Simulation summary

BEEF-vdW predicts that the (110) surface of Mg4La5Al (space group P4/mmm) (5.5 Å film) has a vacuum work function of 3.16 eV. HSE06 hybrid DFT gives the lanthanum monoxide(001) surface (space group I-43m, #217) (film thickness 11.1 Å) a vacuum work function of 2.35 eV. r2SCAN meta-GGA predicts that a thin (101)-oriented layer of BaMgAu (ca. 12 Å thick, in the ordered crystal's own setting, outermost Au sites occupied by Cu) has a vacuum work function of 3.32 eV. r2SCAN meta-GGA gives the (100) surface of MgIrZn2 (space group I4/mmm) (5.7 Å film) a vacuum work function of 4.43 eV.